DFT results

formula; symmetry; theory; result
In2Te2Se; I4_1md, #109; r2SCAN+rVV10; "mean Bader charge on indium atoms 0.91 e; mean Bader charge on tellurium atoms -0.53 e; mean Bader charge on selenium atoms -0.75 e"
C16H11NOS2; P-1; HSE06; "calculated direct gap Eg^dir 3.33 eV; calculated band gap with SOC 3.33 eV"